Simulation summary

DFT-PBEsol gives the band of the symmetric Mo-Cl stretch of Cl bonded to Mo (mixed with the motion of the slab's own bonds; one mode per cell) at the reacting site after the step Si-H* + MoCl5 → Si-MoCl4* + HCl on Si(100)-(2×1), with one H on each dimer atom (1.2 nm² cell) (remark: the product may have lower forms) a mean internuclear distance r of the bonds taking part in the stretch of 2.239 Å.
rev-vdW-DF2 gives the band of the Hf-N stretch of N bonded to two C and Hf (mixed with the rock of CH3 bonded to N; the 2nd highest in wavenumber of 3 such; one mode per cell) at the reacting site after the step O-H* + Hf(NEtMe)4 → O-Hf(NEtMe)3* + HNEtMe on α-cristobalite SiO2(101) with 4.9 single silanols per nm² (1.6 nm² cell) (remark: the product may have lower forms) a mean internuclear distance r of the bonds taking part in the stretch of 2.043 Å.